[r2SCAN+rVV10] C₄H₉NOS₂ (space group P-1): nearest neighbours (H–O) = 0.99 Å, nearest neighbours (C–H) = 1.09 Å, nearest neighbours (O–N) = 1.44 Å, nearest neighbours (C–S) = 1.80 Å
[r2SCAN] Pr2NCl3 (space group Ibam): mean Bader charge (Pr) = 2.05 e, mean Bader charge (N) = -1.71 e, mean Bader charge (Cl) = -0.79 e
[r2SCAN+rVV10] Sb₃Te (space group R-3m): states at the Fermi level = 0.58 per eV per atom
[r2SCAN] BaPtCm₂O₅ (space group P4/mbm): distance to the next valence band of its spin = 0.00 eV
[r2SCAN] CaIr₂GaSi (space group P4/nmm): volume = 17.2 Å³/atom
[r2SCAN+U] Ba₂FeAs₂O₆ (space group C2/m): energy above hull = 111 meV/atom, density = 4.80 g/cm³
[r2SCAN] Mg3Zn2Ga2 (space group Immm): field gradient Vzz (Zn) = 6.59 ×10²¹ V/m², field gradient's asymmetry (Zn) = 0.05, quadrupole coupling size (Zn) = 19.5 MHz, highest NQR line (Zn) = 5.83 MHz, field gradient Vzz (Ga) = 8.90 ×10²¹ V/m², field gradient's asymmetry (Ga) = 0.27
[r2SCAN] SrAg₄Au₂ (space group Cmmm): plasma frequency = 5.66 eV, rms Fermi velocity = 9.14 ×10⁵ m/s, resistivity times mean free path = 14.9 ×10⁻¹⁶ Ω m², lowest plasma frequency = 5.21 eV, highest plasma frequency = 6.43 eV, resistivity times mean free path along best axis = 11.7 ×10⁻¹⁶ Ω m²
[r2SCAN+U] Na₄GaCr₃O₈ (space group R-3m): quadrupole coupling size (Cr) = 3.61 MHz, highest NQR line (Cr) = 1.82 MHz
[r2SCAN] CaIn₆Sn₅ (space group Immm): electrons per atom (filled shells, In 5s) = 1.4, band centre from the Fermi level (filled shells, In 5s) = -4.64 eV, electrons per atom (filled shells, In 5p) = 1.8, band centre from the Fermi level (filled shells, In 5p) = -3.60 eV, electrons per atom (filled shells, Sn 5s) = 1.6, band centre from the Fermi level (filled shells, Sn 5s) = -6.56 eV
[r2SCAN] LaZn₄Ga₃ (space group P4/mmm): reflectance (450 nm) = 60 %, reflectance (550 nm) = 56 %, reflectance (633 nm) = 52 %, reflectance (650 nm) = 51 %
[r2SCAN+rVV10] K₂Cd₂SeS₂ (space group C2/m): mean Bader charge (K) = 0.82 e, mean Bader charge (Cd) = 0.84 e, mean Bader charge (Se) = -1.13 e, mean Bader charge (S) = -1.10 e
[r2SCAN] DyCu3Ga2 (space group P6/mmm): field gradient Vzz (Cu) = 1.40 ×10²¹ V/m², field gradient's asymmetry (Cu) = 0.70, quadrupole coupling size (Cu) = 7.44 MHz, highest NQR line (Cu) = 4.01 MHz, field gradient Vzz (Ga) = -6.92 ×10²¹ V/m², field gradient's asymmetry (Ga) = 0.00
[r2SCAN+rVV10 shifted to the HSE06 gap] C₃₀H₂₈B₂N₂O₄ (space group P-1): refractive index at long wavelengths = 1.83, electronic permittivity = 3.35, refractive index at 589 nm = 1.90, birefringence at long wavelengths = 0.313, birefringence at 589 nm = 0.372, Abbe number = 15
[r2SCAN+rVV10] Ba₂SeF₂ (space group I4/mmm): computed least direct gap = 3.20 eV
[r2SCAN] ScZrZn₆ (space group Amm2): elastic constant (C11) = 198 GPa, elastic constant (C12) = 59.0 GPa, elastic constant (C13) = 62.3 GPa, elastic constant (C22) = 128 GPa, elastic constant (C23) = 104 GPa, elastic constant (C33) = 127 GPa